DFT results

Calculations on Ni2Ge (dinickel germanide) (P63/mmc, no. 194) (at 6 GPa) with WC yield a DOS near EF (about ±0.2 eV) of 0.590 states/eV per atom.
With DFT-r2SCAN, we obtain for Pb2GeSi (C222) a DOS near EF (about ±0.2 eV) of 0.461 states/eV per atom and an avg. Fermi velocity vF of 10.84 10⁵ m/s.
Calculations on NbMoSe2S2 (P3m1, no. 156) (-0.5% uniaxial strain along [1-100]) with PBE+D3(BJ) yield a DOS near EF (about ±0.2 eV) of 0.468 states/eV per atom, a strain-induced change in total energy of 0.322 meV atom⁻¹ and a stress along the uniaxial loading direction (positive for tension) of -0.830 GPa.
Calculations on Ge5C (I-4m2, no. 119) with PBEsol+SOC yield a DOS near EF (about ±0.2 eV) of 0.109 states/eV per atom.
Calculations on NbN (Fm-3m) with DFT-PBE yield a DOS near EF (about ±0.2 eV) of 0.455 states/eV per atom and an avg. Fermi velocity vF of 8.644 10⁵ m/s.
With DFT-PBEsol, we obtain for CuAl3 (R-3m) a DOS near EF (about ±0.2 eV) of 0.412 states/eV per atom and an avg. Fermi velocity vF of 9.190 10⁵ m/s.
With PBE+U, we obtain for AlB2-type hafnium diboride a DOS near EF (about ±0.2 eV) of 0.100 states/eV per atom.
With DFT-PBEsol, we obtain for TiWRu2 (P4/mmm) (-3% biaxial strain in the (001) plane) a DOS near EF (about ±0.2 eV) of 0.674 states/eV per atom, an avg. Fermi velocity vF of 5.035 10⁵ m/s, a strain-induced change in total energy of 31.20 meV atom⁻¹ and a ⟨σ∥⟩ (tension positive) of -10.90 GPa.